Simulation summary

According to PBE+D3(BJ), SiMoN2F4 [Amm2] (remark: doubtful) has an electron effective mass of 2.19 electron masses.

According to GGA-PBEsol, CsBrF [I4/mmm] (-1.5% biaxial strain in the (001) plane) has an electron effective mass of 1.25 electron masses.